Calculations on sodium hafnium rhenium oxide (Na2HfReO6) in I4/m with DFT-r2SCAN yield a nearest-neighbour bond length d(Re–O) of 1.90 Å, a nearest-neighbour bond length d(Hf–O) of 2.06 Å and a nearest-neighbour bond length d(Na–O) of 2.52 Å.